Compound & Space group & Functional & ρ_calc [g cm⁻³] \\
\hline
tetragonal BaCu2F2Se2Sr & P4mm & DFT-r2SCAN & 5.90 \\